Calculated properties

With r²SCAN, we obtain for In2TlAl2Sb5 (Imm2) (remark: doubtful: the gap is so narrow that the bands may be inverted) a hole effective mass (harmonic mean over directions) of 0.261 m_e.

With GGA-PBEsol, we obtain for CdTiSO6 (P312) (remark: doubtful) a hole effective mass (harmonic mean over directions) of 2.478 m_e.

Calculations on NaMg4SbBi2 (P4/mmm) with HLE17 yield a hole effective mass (harmonic mean over directions) of 0.341 m_e.

With r²SCAN, we obtain for half-Heusler TiIrAs (F-43m) a hole effective mass (harmonic mean over directions) of 0.401 m_e.

With r²SCAN, we obtain for GaAl4Sb3As2 (R3m) (remark: doubtful: the gap is so narrow that the bands may be inverted) a hole effective mass (harmonic mean over directions) of 0.190 m_e.

With r²SCAN, we obtain for ordered MgS0.25Te0.75 (Pmn2_1) a hole effective mass (harmonic mean over directions) of 0.825 m_e.

With LAK, we obtain for KCl2F (P4/mmm) (remark: doubtful) a hole effective mass (harmonic mean over directions) of 2.066 m_e.

Calculations on ordered In0.5Al0.5Se (Cc) with r²SCAN yield a hole effective mass (harmonic mean over directions) of 0.539 m_e.

Calculations on Sb3AlSe2S2Te2 (Cm) with r2SCAN+D3(BJ) yield a hole effective mass (harmonic mean over directions) of 0.451 m_e.

Calculations on Mg3Cd2HgS6 (C2/m) with GGA-PBEsol yield a hole effective mass (harmonic mean over directions) of 1.040 m_e and a highest Γ-point phonon frequency of the simulation cell of 402.9 1/cm.

Calculations on BaAs2P (C2/m) with r²SCAN yield a hole effective mass (harmonic mean over directions) of 0.572 m_e, a Voigt–Reuss–Hill shear modulus of 23.23 GPa, a Hill Young's modulus EH of 58.75 GPa, a polycrystalline Poisson's ratio ν (Hill average) of 0.265 and a polycrystalline longitudinal elastic wave velocity vl of 3.864 km/s.

With r²SCAN, we obtain for SrGe5Te6 (C2/m) (remark: doubtful) a hole effective mass (harmonic mean over directions) of 0.103 m_e.

Calculations on Pb3Sb2S4Te2 (R-3m) with r2SCAN+rVV10 yield a hole effective mass (harmonic mean over directions) of 0.132 m_e.

Calculations on Ca2MgS3 (P-3m1) with WC yield a hole effective mass (harmonic mean over directions) of 0.508 m_e.

Calculations on Rb2SnCl2Br4 (C2/m) with LDA (remark: doubtful) yield a hole effective mass (harmonic mean over directions) of 1.120 m_e.

With TASK, we obtain for Ge2SnS2Se4 (P3m1) a hole effective mass (harmonic mean over directions) of 0.502 m_e.

Calculations on CsK3Pb4O6 (R3) with GGA-PBEsol yield a hole effective mass (harmonic mean over directions) of 0.320 m_e, a Voigt–Reuss–Hill shear modulus of 11.34 GPa, a Hill Young's modulus EH of 28.77 GPa, a highest Γ-point phonon frequency of the simulation cell of 562.5 1/cm, a formation energy referenced to the I213 phases of K2Pb2O3 and Cs2Pb2O3 of 11.45 meV per atom and a polycrystalline Poisson's ratio ν (Hill average) of 0.269.

With GGA-PBEsol, we obtain for Rb2RuO2Cl4 (I4/mmm) (remark: doubtful) a hole effective mass (harmonic mean over directions) of 2.813 m_e.

Calculations on Cs3RbH4Se4 (P1) with GGA-PBEsol yield a hole effective mass (harmonic mean over directions) of 0.849 m_e, a highest Γ-point phonon frequency of the simulation cell of 2287 1/cm and a formation energy referenced to the P-1 phases of CsHSe and RbHSe of 2.958 meV per atom.

Calculations on Na2PbSe2O8 (R-3m) with mBJ yield a hole effective mass (harmonic mean over directions) of 2.683 m_e.

Calculations on ordered In0.5Ga0.5S (C2/c) with r²SCAN yield a hole effective mass (harmonic mean over directions) of 0.625 m_e.

Calculations on Li3NbO4 (I-42m) with GAM (remark: doubtful) yield a hole effective mass (harmonic mean over directions) of 2.259 m_e.

Calculations on Pb2CdSnSe4 (R3m) with vdW-DF-cx (remark: doubtful: the gap is so narrow that the bands may be inverted) yield a hole effective mass (harmonic mean over directions) of 0.229 m_e.

Calculations on SbPSSe2 (Cm) with MS1 (remark: doubtful) yield a hole effective mass (harmonic mean over directions) of 0.437 m_e.